When Ba3Pt3Zn (No. 63) is calculated with r2SCAN meta-GGA, the nearest neighbours (Pt–Zn) is 2.64 Å, the nearest neighbours (Pt–Pt) is 2.79 Å and the nearest neighbours (Ba–Pt) is 3.10 Å.

When YMg2Cu2 (No. 11) is calculated with r2SCAN meta-GGA, the nearest neighbours (Mg–Cu) is 2.56 Å and the nearest neighbours (Y–Cu) is 2.79 Å.

When U2Co6Al19 (No. 12) is calculated with r2SCAN meta-GGA, the nearest neighbours (Co–Al) is 2.31 Å and the nearest neighbours (U–Al) is 3.00 Å.

When ScRhPtCu (No. 216) is calculated with r2SCAN meta-GGA, the nearest neighbours (Rh–Cu) is 2.68 Å and the nearest neighbours (Sc–Pt) is 2.68 Å.

We ran r2SCAN meta-GGA on Rb3LaPu2O9 (No. 156) and found that its nearest neighbours (Pu–O) is 1.98 Å, its nearest neighbours (La–O) is 2.34 Å and its nearest neighbours (Rb–O) is 3.06 Å.

We ran r2SCAN meta-GGA on Sr2Pt3Ga4Ge (P-4m2) and found that its nearest neighbours (Pt–Ga) is 2.51 Å, its nearest neighbours (Ga–Ge) is 2.61 Å and its nearest neighbours (Sr–Ga) is 3.32 Å.

We ran r2SCAN meta-GGA on ZrAg2 (I4/mmm) and found that its nearest neighbours (Ag–Ag) is 2.87 Å and its nearest neighbours (Zr–Ag) is 2.95 Å.

When Cu2ZnSiTe2S2 (No. 42) is calculated with r2SCAN meta-GGA, the nearest neighbours (Si–S) is 2.20 Å, the nearest neighbours (Cu–S) is 2.30 Å, the nearest neighbours (Zn–S) is 2.47 Å and the nearest neighbours (Si–Te) is 2.50 Å.

We ran r2SCAN meta-GGA on Y8AgGe5 (No. 82) and found that its nearest neighbours (Y–Ge) is 2.88 Å and its nearest neighbours (Y–Ag) is 2.94 Å.

When KMo2O2Cl7 (C2/c) is calculated with r2SCAN+U+rVV10, the nearest neighbours (Mo–O) is 1.66 Å, the nearest neighbours (Mo–Cl) is 2.33 Å and the nearest neighbours (K–O) is 2.72 Å.

When Sc2Ti4N3S3 (No. 15) is calculated with r2SCAN meta-GGA, the nearest neighbours (Ti–N) is 2.13 Å, the nearest neighbours (Sc–N) is 2.21 Å and the nearest neighbours (Ti–S) is 2.55 Å.

When Cu6NiGeS8 (F-43m) is calculated with r2SCAN meta-GGA, the nearest neighbours (Ni–S) is 2.18 Å, the nearest neighbours (Cu–S) is 2.23 Å and the nearest neighbours (Ge–S) is 2.25 Å.

When LuRh2 Laves phase is calculated with r2SCAN meta-GGA, the nearest neighbours (Rh–Rh) is 2.62 Å and the nearest neighbours (Lu–Rh) is 3.07 Å.

We ran r2SCAN+rVV10 on (NH4)2PtCl6 (No. 225) and found that its nearest neighbours (N–H) is 1.02 Å and its nearest neighbours (Pt–Cl) is 2.33 Å.

When Zr6CuTe2 (No. 189) is calculated with r2SCAN meta-GGA, the nearest neighbours (Zr–Cu) is 2.65 Å and the nearest neighbours (Zr–Te) is 2.98 Å.

When Tl3Pa2PuTe6 (No. 12) is calculated with r2SCAN+rVV10, the nearest neighbours (Pa–Te) is 3.11 Å, the nearest neighbours (Pu–Te) is 3.16 Å and the nearest neighbours (Tl–Te) is 3.40 Å.